r2SCAN gives the (11-20) surface of InAl4N2P3 (R3m) (7.3 Å film) an IP of 5.53 eV.
SG4 gives the (11-20) facet of CsScGeBr6 (P312) (d_slab = 7.0 Å) an IP of 6.55 eV.
r2SCAN predicts that the (110) facet of ferroelectric orthorhombic zirconia (d_slab = 10.9 Å) has an IP of 5.88 eV.
PBEsol predicts that a neutral Br-on-Cl antisite in a sheet of ZrBrCl (36-atom cell) (remark: doubtful) has an IP of 3.97 eV.
MVS predicts that an isolated sheet of TeSe2 (C2/m) (3-layer-thick film) has an IP of 5.19 eV.
TM predicts that the (11-20) facet of lithium azide (R-3m) (d_slab = 6.5 Å) has an IP of 6.05 eV.
r2SCAN gives the (100) facet of francium cadmium phosphide FrCdP (P4/nmm) (d_slab = 15.7 Å) an IP of 2.95 eV.
LDA gives an isolated sheet of Bi2Se2Te (R3m) (2-layer-thick film) (remark: doubtful) an IP of 5.04 eV.